DFT results

Compound & Space group & Case & Method & Remark & Result \\
\hline
KPO3NH3 & P21/c & (011) surface, ending in O over OH, from the bulk band edges & HSE06 & - & electron affinity 0.5 eV \\
monoclinic GeSi2O6 & #15 & interstitial Ge & r2SCAN with HSE06 band edges & further charges may be stable & transition level above valence band (+2/0) 2.90 eV; transition level below conduction band (+2/0) 3.73 eV \\
ZnSn0.5Ge0.5As2 & #122 & statistically disordered mixed crystal & HSE06 & - & computed band gap 0.9 eV \\
3C-SiC & F-43m & H on C's site & DD-RSH-CAM & further charges may be stable & transition level above valence band (+3/+1) 1.05 eV; transition level below conduction band (+3/+1) 1.41 eV; transition level above valence band (+1/0) 2.19 eV; transition level below conduction band (+1/0) 0.26 eV \\
Hf2V4Fe3C3 & C2/c & - & r2SCAN & - & volume 12 Å³/atom \\
trigonal PdLaSbO6 & #149 & antisite Pd on the Sb sublattice & r2SCAN with HSE06 band edges & - & unpaired electrons (charge +1) 2; unpaired electrons (charge 0) 1; unpaired electrons (charge -1) 0.00 \\
chalcopyrite silver aluminum disulfide & - & (101) surface, outermost layer S, subsurface Al, from the bulk band edges & r2SCAN & - & electron affinity 4.0 eV \\
orthorhombic Sn7TiO16 & #71 & (110) surface, outermost layer 4 O, subsurface 4 Sn, from the bulk band edges & HSE06 & - & ionization energy 9.3 eV \\
diamond (carbon) & - & - & r2SCAN with HSE06 band edges & - & p type limit above valence band -2.45 eV; n type limit below conduction band -1.04 eV \\
tetragonal Al3FeMn2 & #123 & (100) surface, outermost layer Mn2Fe, subsurface 3 Al and, on the other side, outermost layer 3 Al, subsurface Mn2Fe & r2SCAN & - & mean surface energy 2.00 J/m²; mean tensile surface stress averaged over directions 0.8 N/m \\
monoclinic Ga2InAs3 & #9 & (010) surface, outermost layer InGaAs, subsurface As, from the bulk band edges & r2SCAN+rVV10 & - & ionization energy 5.1 eV \\
rhombohedral ordered Mg0.8Hg0.2S & #160 & Co at the Mg position, 3a site at (0, 0, 0) & r2SCAN with HSE06 band edges & - & transition level above valence band (+1/0) 0.16 eV; transition level below conduction band (+1/0) 2.12 eV \\